Calculated properties

LiNiO₆Cl (P312, no. 149) was studied in DFT-PBE, where its conduction-band effective mass equals 2.70 m_0.
PbCdSe₂ (R3m, no. 160) was studied in GLLB-SC (remark: doubtful), where its conduction-band effective mass equals 0.17 m_0.
aluminum tantalate (AlTaO₄) (P4̄m2, no. 115) was studied in rSCAN (remark: doubtful), where its conduction-band effective mass equals 0.85 m_0.
Within DFT-r2SCAN, SrPbTi₂O₆ (Imm2, no. 44) is found to have a conduction-band effective mass of 0.78 m_0.